Calculated properties

| Formula | Case | Method | Remark | ΔEB(In 1s, initial state) with respect to the pristine-film In average [eV] | Initial-state In 1s core-level binding energy shift relative to the same atom in the defect-free structure [eV] |
|---|---|---|---|---|---|
| InGaZnO4 in a low-density amorphous state at 4.75 g/cm³ | In atom (bonded to 4 O; to 5 O without the defect; 2.49 Å from the defect) at an O vacancy (charge +2; the missing O was bonded to 2 In and 1 Ga; nearest metals In at 1.9 Å, In at 2.5 Å, Ga at 2.7 Å, Ga at 3.4 Å and In at 3.8 Å) | DFT (r2SCAN) | not checked against measurements; a learned potential made the glass; without the cell's charged background, about 0.2 eV higher per unit of positive charge; with the core hole its sign may differ | 0.56 | 0.55 |